Compound; Space group; System; Functional; Result
AgIn₅ intermetallic; Cmmm; -; DFT-r2SCAN; density of states within about 0.2 eV of the Fermi level 0.406 states/eV per atom
MnFeCoNi₅ intermetallic; Amm2; -; optB88-vdW+SOC; "density of states within about 0.2 eV of the Fermi level 0.803 states/eV per atom; largest spin moment on one atom 3.155 μB; largest orbital moment on one atom, in size 0.062 μB"
scandium palladium zinc silicide Sc₂Pd₃ZnSi₄; P-4m2; with the lattice vectors of Y₂Pd₃ZnSi₄; DFT-PBEsol; density of states within about 0.2 eV of the Fermi level 0.347 states/eV per atom
As; P4₂/mnm; -; rev-vdW-DF2; "density of states within about 0.2 eV of the Fermi level 0.502 states/eV per atom; mean Fermi velocity 7.006 10⁵ m/s"